We ran r2SCAN meta-GGA on an O atom (bonded to 2 In, 1 Ga and 1 Zn; 3.16 Å from the defect) at an O vacancy (charge +2; the missing O was bonded to 2 In, 1 Ga and 1 Zn; nearest metals Ga at 2.1 Å, In at 2.4 Å, Zn at 2.6 Å, In at 2.8 Å and Zn at 3.2 Å) in InGaZnO$_{4}$ with an amorphous structure (remark: not checked against measurements; a learned potential made the glass; includes a lasting rearrangement of the glass; without the cell's charged background, about 0.2 eV higher per unit of positive charge; with the core hole its sign may differ) and found that its initial-state O 1s core-level binding energy shift relative to the O average in the defect-free film is 0.50 eV and its initial-state contribution to the O 1s binding energy shift, referenced to the same atom with no defect present is 0.15 eV.
When an O atom (bonded to 1 In, 1 Ga and 1 Zn; 3.24 Å from the defect) at an O vacancy (charge +2; the missing O was bonded to 1 In and 2 Ga; nearest metals Ga at 2.3 Å, In at 2.5 Å, Ga at 2.6 Å, In at 3.1 Å and In at 3.6 Å) in amorphous mixed oxide of indium, gallium and zinc in the atomic proportions 2:1:1 is calculated with r2SCAN meta-GGA (remark: not checked against measurements; a learned potential made the glass; without the cell's charged background, about 0.2 eV higher per unit of positive charge; with the core hole its sign may differ), the initial-state O 1s core-level binding energy shift relative to the O average in the defect-free film is -0.56 eV and the initial-state contribution to the O 1s binding energy shift, referenced to the same atom with no defect present is -0.29 eV.
When an O atom (bonded to 1 In and 2 Ga; 2.79 Å from the defect) at an O vacancy holding one H (charge +1; as H on metal; the missing O was bonded to 3 In and 1 Ga; nearest metals In at 1.9 Å, In at 2.5 Å, In at 2.6 Å, Ga at 2.7 Å and Zn at 3.0 Å) in amorphous In-Ga-Zn oxide (In:Ga:Zn = 1:2:1) is calculated with r2SCAN meta-GGA (remark: not checked against measurements; a learned potential made the glass; includes a lasting rearrangement of the glass; without the cell's charged background, about 0.2 eV higher per unit of positive charge; with the core hole its sign may differ), the initial-state O 1s core-level binding energy shift relative to the O average in the defect-free film is 0.07 eV and the initial-state contribution to the O 1s binding energy shift, referenced to the same atom with no defect present is -0.17 eV.